formula & system & method & remark & shortest Sb-Si distance from the solute [Å] & shortest Sb-W distance from the solute [Å] & shortest Sb-C distance from the solute [Å] & Bader charge of the Sb solute [e] & Hirshfeld magnetic moment of the Sb solute [μB] & Voronoi volume of the Sb solute [Å³] \\
\hline
Sb substituting for Si at the coincidence interface of tetragonal WSi2(110) with Si-terminated 3C-SiC(111) & most stable site, solute coverage 1 atom per 0.71 nm², 4:9 coincidence cell, 0.2° rotation, SiC strained -1.7% and -2.5% & r2SCAN meta-GGA & an idealized interface, with no sites tried inside the SiC & 2.47 & 2.69 & 3.38 & -0.23 & 0.00 & 16.6 \\